| Compound | Case | Theory | Remark | Result |
|---|---|---|---|---|
| H abstraction from (CH3)3CNH2* to give CH3C(CH2)(CH3)NH2* and H* on Ru(0001) bearing 1.3 PhEt per nm² | 1.59 nm² cell, PhEt: ethylbenzene | harmonic transition-state theory on optB88-vdW//rev-vdW-DF2 | the same calculation in rev-vdW-DF2 missed its lab check on clean surfaces' barriers; any barrier to entering the layer is left out; may be too fast, as any rise to the separated fragments isn't counted | log10 of the probability of reaction per impinging gas molecule at 300 °C, provided the layer does not block it -0.2 |
| reaction MoH2Cp2* → MoH2(cyclo[CCHCHCHCH])(Cp)* + H* on Mo(110) precovered with 6.8 O per nm² | in-plane cell area 1.75 nm² | harmonic transition-state theory on RPBE//rev-vdW-DF2 | may be too fast, as any rise to the separated fragments isn't counted | log10 of the probability of reaction per impinging gas molecule at 300 °C, provided the layer does not block it -2.0 |
| Pt(CH3)2(CO)2* ⟶ Pt(CH2)(CH3)(CO)2* + H* on a 5.7 nm⁻² I-precovered, Si-terminated PtSi(011) surface (b < a < c) | in-plane cell area 1.58 nm² | harmonic transition-state theory on RPBE//rev-vdW-DF2 | the surface itself rearranges; may be too fast, as any rise to the separated fragments isn't counted | log10 of the probability of reaction per impinging gas molecule at 300 °C, provided the layer does not block it -38.8 |
| reaction Rh(cod)(Cp)* → Rh(cyclo[CCHCHCHCH])(cod)* + H* on Rh(211) precovered with 11.2 H per nm² | 1.78 nm² cell, cod: 1,5-cyclooctadiene | harmonic transition-state theory on r²SCAN+rVV10//rev-vdW-DF2 | the same calculation in rev-vdW-DF2 missed its lab check on clean surfaces' barriers; the slab's lower magnetic state isn't used; may be too fast, as any rise to the separated fragments isn't counted | log10 of the probability of reaction per impinging gas molecule at 300 °C, provided the layer does not block it 0.0 |
| reaction Si3H8* → SiH3SiHSiH3* + H* on Ni-terminated δ-Ni2Si(100) (axes b < a < c) precovered with 2.9 PF3 per nm² | in-plane cell area 1.05 nm² | harmonic transition-state theory on rev-vdW-DF2 | this method missed its lab check on clean surfaces' barriers; the layer rearranges into a higher form than its reference, and a lower one may exist | log10 of the probability of reaction per impinging gas molecule at 300 °C, provided the layer does not block it 0.0 |
| elementary step TiCl4* → TiCl3* + Cl* on Al3Ti(110) (Al termination) with CH3CH(CH2)CH3 pre-adsorbed at 3.6 per nm² | in-plane cell area 1.4 nm² | harmonic transition-state theory on RPBE//rev-vdW-DF2 | the layer rearranges into a higher form than its reference, and a lower one may exist; getting through the layer probably has a higher barrier; may be too fast, as any rise to the separated fragments isn't counted | log10 of the probability of reaction per impinging gas molecule at 300 °C, provided the layer does not block it -30.0 |
| reaction Sc(Me-amd)Cp2* → Sc(CH3NC(CH3)NCH2)Cp2* + H* on Sc/Si-terminated ScSi(010) (axes c < a < b) | Me-amd: N,N'-dimethylacetamidinate | harmonic transition-state theory on optB88-vdW//rev-vdW-DF2 | the same calculation in rev-vdW-DF2 missed its lab check on barriers; further bonds break past the saddle | log10 of the reaction probability per incident gas molecule at 300 °C 0.0 |
| IrH(CO)4* dissociation to Ir(CO)4* + H* on O/Ir(111) with 7.8 O atoms/nm² | in-plane cell area 1.03 nm² | harmonic transition-state theory on optB88-vdW//rev-vdW-DF2 | the same calculation in rev-vdW-DF2 missed its lab check on clean surfaces' barriers; the layer rearranges into a higher form than its reference, and a lower one may exist; may be too fast, as any rise to the separated fragments isn't counted | log10 of the probability of reaction per impinging gas molecule at 300 °C, provided the layer does not block it 0.0 |
| reaction Ni(iPr-amd)2* → Ni(iPr-amd)* + iPr-amd* on Al/Ni-terminated NiAl(110) precovered with 8.5 H per nm² | 1.64 nm² cell, iPr-amd: N,N'-diisopropylacetamidinate | harmonic transition-state theory on rev-vdW-DF2 | this method missed its lab check on clean surfaces' barriers; the barrier may be far too high, as the path may not begin at the reactant's lowest pose; the surface itself rearranges; any barrier to entering the layer is left out; DFT didn't follow the whole path; may be too fast, as any rise to the separated fragments isn't counted | log10 of the probability of reaction per impinging gas molecule at 300 °C, provided the layer does not block it -1.1 |
| elementary step SiCl4(ads) → SiCl3(ads) + Cl(ads) on CsCl-structured RuSi(110) terminated by both Ru and Si, at Ru precoverage of 16.5 nm⁻² | in-plane cell area 0.97 nm² | harmonic transition-state theory on RPBE//rev-vdW-DF2 | the program warned about an electronic state; the saddle is mainly another motion than the bond's breaking; may be too fast, as any rise to the separated fragments isn't counted; DFT didn't follow the whole path; further bonds break past the saddle | log10 of the reaction probability per incident gas molecule at 300 °C -9.1 |
| the reaction Co(iPr-amd)2* → Co(iPr-amd)* + iPr-amd* on Si-terminated CoSi2(111) precovered with 5.4 Cl per nm² | 1.49 nm² cell, iPr-amd: N,N'-diisopropylacetamidinate | harmonic transition-state theory on RPBE//rev-vdW-DF2 | a lower path may have been missed; may be too fast, as any rise to the separated fragments isn't counted; may be bound too weakly, as this method favours another spin | log10 of the probability of reaction per impinging gas molecule at 300 °C, provided the layer does not block it -35.4 |
| the reaction HF* → F* + H* on Si-terminated tetragonal MoSi2(112) precovered with 16.9 F per nm² | 1.24 nm² cell | harmonic transition-state theory on optB88-vdW//rev-vdW-DF2 | the same calculation in rev-vdW-DF2 missed its lab check on clean surfaces' barriers; the layer has a lower arrangement that the search missed; the barrier may be too high, as the path starts above the reactants' lowest state; the surface itself rearranges; the layer rearranges into a higher form than its reference, and a lower one may exist; may include a further rebuilding of the surface | log10 of the probability of reaction per impinging gas molecule at 300 °C, provided the layer does not block it -9.9 |
| reaction AlH3(N(CH3)3)* → AlH2(N(CH3)3)* + H* on Al/Rh-terminated RhAl(110) precovered with 11.9 F per nm² | in-plane cell area 1.01 nm² | harmonic transition-state theory on RPBE//rev-vdW-DF2 | the layer has a lower arrangement that the search missed; the saddle has no imaginary mode on a rigid slab; the surface itself rearranges; counts from the reactant's rearranged layer; may include a further rebuilding of the surface; any barrier to entering the layer is left out; the saddle is mainly another motion than the bond's breaking; may be too fast, as any rise to the separated fragments isn't counted | log10 of the probability of reaction per impinging gas molecule at 300 °C, provided the layer does not block it 0.0 |
| the reaction Si3H8* → SiH3SiH2* + SiH3* on Si-terminated tetragonal WSi2(112) precovered with 4.8 CH3 per nm² | 1.24 nm² cell | harmonic transition-state theory on RPBE//rev-vdW-DF2 | the barrier may be too high, as the path starts above the reactants' lowest state; the layer rearranges into a higher form than its reference, and a lower one may exist; DFT didn't follow the whole path | log10 of the probability of reaction per impinging gas molecule at 300 °C, provided the layer does not block it -31.1 |
| SiH2I2* ⟶ SiHI2* + H* on a 8.8 nm⁻² Cl-precovered, Si-terminated RhSi(011) surface (MnP type, b < a < c) | in-plane cell area 1.58 nm² | harmonic transition-state theory on RPBE//rev-vdW-DF2 | any barrier to entering the layer is left out; no saddle, and the path may rise further | log10 of the probability of reaction per impinging gas molecule at 300 °C, provided the layer does not block it -22.0 |
| Cl elimination from adsorbed SiHCl3 to adsorbed SiHCl2 on Si-terminated NiSi2(111) already carrying 8.7 Cl/nm² | in-plane cell area 1.15 nm² | harmonic transition-state theory on r²SCAN+rVV10//rev-vdW-DF2 | the same calculation in rev-vdW-DF2 missed its lab check on clean surfaces' barriers; the barrier may be too high, as the path starts above the reactants' lowest state; the surface itself rearranges; the layer rearranges into a higher form than its reference, and a lower one may exist | log10 of the probability of reaction per impinging gas molecule at 300 °C, provided the layer does not block it -29.5 |